Calculated properties

Q: What does transition-state theory on optB88-vdW//r2SCAN+rVV10 give for the reaction O-[C4H12NSi]* + HfI4 → O-HfI3* + [C4H12NSi]I at a full inhibitor layer of bis(dimethylamino)dimethylsilane (bound by SiMe2(NMe2)2 + H* → SiC4H12N* + C2H7N; 2.1 per nm²) on amorphous SiO₂ surface bearing 4.1 OH groups per nm² (1.45 nm² cell, gas at 10 Pa) (remark: not checked against measurements; one patch of a glass that a learned potential made; the slab has a lower form; with estimated vibrations)?
A: The log₁₀ of the net reaction rate per surface site (s⁻¹) at 150 °C, side reactions ignored is -13.8, the log₁₀ of the net reaction rate per surface site (s⁻¹) at 250 °C, side reactions ignored is -11.5 and the log₁₀ of the net reaction rate per surface site (s⁻¹) at 350 °C, side reactions ignored is -9.9.

Task: estimate the transition-state theory on r2SCAN+rVV10 result for the reaction Si-H* + Hf(NMe2)4 → Si-Hf(NMe2)3* + HNMe2 (Hf(NMe2)4 = tetrakis(dimethylamido)hafnium) on H-terminated Si₀.₅Ge₀.₅(100)-(2×1) (one H per dimer atom) (1.22 nm² cell, gas at 10 Pa) (remark: this method missed its lab check on sticking probabilities; a lower path may exist; one random arrangement of the alloy; with estimated vibrations).
Answer: log₁₀ of the net reaction rate per surface site (s⁻¹) at 150 °C, side reactions ignored -1.7, log₁₀ of the net reaction rate per surface site (s⁻¹) at 250 °C, side reactions ignored -1.9, log₁₀ of the net reaction rate per surface site (s⁻¹) at 350 °C, side reactions ignored -2.0 and log₁₀ of the net reaction rate per surface site (s⁻¹) at 450 °C, side reactions ignored -2.0

Task: estimate the transition-state theory on r2SCAN+rVV10 result for the reaction HfCp(NMe2)3 → Hf(C5H5)(NMe2)2* + NMe2* (HfCp(NMe2)3 = (cyclopentadienyl)tris(dimethylamido)hafnium) at a full inhibitor layer of 1,3-dimethylimidazol-2-ylidene (bound by IMe → C5H7N2* + ½ H2; 3.4 per nm²) on bare W(110) (1.48 nm² cell, gas at 10 Pa) (remark: not checked against measurements; from a constrained structure, not a true saddle; the final products' energy is unknown; the inhibitors move aside, over an unknown barrier; with estimated vibrations).
Answer: log₁₀ of the net reaction rate per surface site (s⁻¹) at 150 °C, side reactions ignored -64.0, log₁₀ of the net reaction rate per surface site (s⁻¹) at 250 °C, side reactions ignored -53.2 and log₁₀ of the net reaction rate per surface site (s⁻¹) at 350 °C, side reactions ignored -45.8

Q: What does transition-state theory on optB88-vdW//r2SCAN+rVV10 give for the reaction Mo(NtBu)2(NMe2)2 → Mo(NtBu)2(NMe2)* + NMe2* (Mo(NtBu)2(NMe2)2 = bis(tert-butylimido)bis(dimethylamido)molybdenum) at a full inhibitor layer of acetylacetone (enol) (bound by Hacac → C5H7O2* + ½ H2; 3.4 per nm²) on bare TiN(100) (1.78 nm² cell, gas at 10 Pa) (remark: not checked against measurements; from a constrained structure, not a true saddle; its electronic state is in doubt; the final products' energy is unknown; with estimated vibrations)?
A: The log₁₀ of the net reaction rate per surface site (s⁻¹) at 150 °C, side reactions ignored is -46.0, the log₁₀ of the net reaction rate per surface site (s⁻¹) at 250 °C, side reactions ignored is -38.6 and the log₁₀ of the net reaction rate per surface site (s⁻¹) at 350 °C, side reactions ignored is -33.6.